L12 Fe₃Pt (Pm3̄m, no. 221), (111) surface, 4.2 Å thick film | LDA (VWN) | magnetic moment: 2.17 μ_B/atom
VSnO₄ (Cmmm, no. 65) | PBEsol | magnetic moment: 0.17 μ_B/atom
LiMg₂Mn₃O₈ (R3m, no. 160) | PBEsol | magnetic moment: 0.57 μ_B/atom
CoPd (R-3m), (11-20) surface, 5.4 Å film | PBE | magnetic moment: 1.15 μ_B/atom
B31 MnP | PBE | magnetic moment: 0.70 μ_B/atom; vs observed: saturation moment per atom 0.6 μB (B31, 2S per Mn from saturation magnetization)
L10 NiFe (P4/mmm, no. 123), (101) surface, 12.1 Å thick film | PBEsol | magnetic moment: 1.62 μ_B/atom
CoCrS2Br2 (Pmm2), sheet, 1 layer | rVV10 | magnetic moment: 0.50 μ_B/atom
MnNi₂, thin film exposing the (110) face, roughly 8 angstroms thick | PBEsol | magnetic moment: 1.61 μ_B/atom